First-principles data

DFT-r2SCAN gives VCrSi₄ (P2) (remark: the crystal is unstable) an energy liberated by reaction with solid Al of 0.05 eV per Al atom.
DFT-r2SCAN gives Ca2CuAl4Ge2 (I4/mmm) (remark: the crystal is unstable) an energy liberated by reaction with solid Al of 0.68 eV per Al atom.
DFT-r2SCAN predicts that GeNbTe₆ (C2/m) (remark: the crystal is unstable) has an energy liberated by reaction with solid Al of 2.01 eV per Al atom.
DFT-r2SCAN predicts that CaLa₂Bi₂ (Pnma) (remark: the crystal is unstable) has an energy liberated by reaction with solid Al of 1.54 eV per Al atom.
DFT-r2SCAN gives Y₆C₃Se₂ (C2/m) an energy liberated by reaction with solid Al of 1.06 eV per Al atom and a first-step aluminum uptake by weight of starting material of 2.1 %.